Calculated properties

[HSE06] orthorhombic Rb2CdO2 in Pbcn, no. 60: net magnetization = 0.00 μB per atom
[r²SCAN+rVV10] Ag2ReI6 in I4/mmm: net magnetization = 0.00 μB per atom
[r²SCAN+U] rhombohedral Rb2Ba2V3F12 in R-3m, no. 166 (remark: the magnetic order is undecided): net magnetization = 0.16 μB per atom
[r2SCAN] trigonal Co2PtO6 in P-31m, no. 162: net magnetization = 0.00 μB per atom
[r2SCAN] cubic LuMgRuBi in F-43m, no. 216: net magnetization = 0.00 μB per atom
[r²SCAN+U+rVV10] Li2MnCl4 in Cmmm: net magnetization = 0.00 μB per atom
[r2SCAN] tetragonal EuPd2P2 in I4/mmm, no. 139: net magnetization = 0.00 μB per atom
[PBE] rhombohedral Lu2O3 in R-3c, no. 167: net magnetization = 0.00 μB per atom